r2SCAN predicts that the (110) surface of V2TaNb2C5 [C2/m] (11.6 Å film) has an electronic density of states near the Fermi level (within about 0.2 eV) of 0.406 states/eV per atom.

r2SCAN+SOC predicts that the (001) facet of ScNbGe [No. 129] (14.8 Å slab) has an electronic density of states near the Fermi level (within about 0.2 eV) of 0.866 states/eV per atom.

r2SCAN+rVV10 gives the (010) facet of V9Ir [No. 12] (8.4 Å slab) an electronic density of states near the Fermi level (within about 0.2 eV) of 1.153 states/eV per atom.

HSE06 gives the (10-10) facet of ScZr2N3 [No. 164] (8.3 Å slab) an electronic density of states near the Fermi level (within about 0.2 eV) of 0.299 states/eV per atom.

r2SCAN gives the (110) facet of IrRh2Pt [No. 123] (9.6 Å slab) an electronic density of states near the Fermi level (within about 0.2 eV) of 1.360 states/eV per atom.

mBEEF predicts that the (100) facet of Ta3Mo5 [No. 139] (11.2 Å slab) (remark: doubtful) has an electronic density of states near the Fermi level (within about 0.2 eV) of 0.717 states/eV per atom.

r2SCAN predicts that a (100) film of ZrVSb (with a thickness of about 8 Å, orientation given in the ordered crystal's own axes) (remark: doubtful: the cells may be in different spin or electronic states, so their differences needn't come from the stated change) has an electronic density of states near the Fermi level (within about 0.2 eV) of 0.668 states/eV per atom.

MS2 gives the (111) surface of Te [Pm-3m] (9.1 Å film) (remark: doubtful) an electronic density of states near the Fermi level (within about 0.2 eV) of 0.720 states/eV per atom.

r2SCAN gives the (100) facet of MoCr4 [No. 87] (9.7 Å slab) an electronic density of states near the Fermi level (within about 0.2 eV) of 0.859 states/eV per atom.

HSE06 predicts that Fe4Pt2Pd3 [No. 12] has an electronic density of states near the Fermi level (within about 0.2 eV) of 0.336 states/eV per atom, a near-E_F spin polarization of -39.75 % and a largest local spin magnetic moment μ_spin of 3.596 Bohr magnetons.

PBEsol gives In2BPAs2 [No. 44] an electronic density of states near the Fermi level (within about 0.2 eV) of 0.090 states/eV per atom, a G_VRH of 31.68 GPa, a polycrystalline Young's modulus (Hill) of 83.31 GPa, a Poisson's ratio (Hill) of 0.315, a Vickers hardness (empirical model) of 4.784 GPa and a v_L (polycrystal) of 4.670 km/s.

HSE06 gives the (101) facet of Cr3Mn4 [No. 139] (8.2 Å slab) an electronic density of states near the Fermi level (within about 0.2 eV) of 0.669 states/eV per atom.

r2SCAN predicts that the (001) facet of YNi4Sn6 [No. 121] (9.3 Å slab) has an electronic density of states near the Fermi level (within about 0.2 eV) of 0.565 states/eV per atom.

HSE06 gives the (100) surface of RuIr4 [I4/m] (12.1 Å film) an electronic density of states near the Fermi level (within about 0.2 eV) of 0.798 states/eV per atom.

MGGAC gives Ta2MnFe [P4/mmm] an electronic density of states near the Fermi level (within about 0.2 eV) of 0.566 states/eV per atom, an average v_F of 3.864 10⁵ m/s, a near-E_F spin polarization of 59.50 % and a largest local spin magnetic moment μ_spin of 1.475 Bohr magnetons.

PBEsol gives Au4Ag4Sn [No. 139] (remark: doubtful) an electronic density of states near the Fermi level (within about 0.2 eV) of 0.247 states/eV per atom.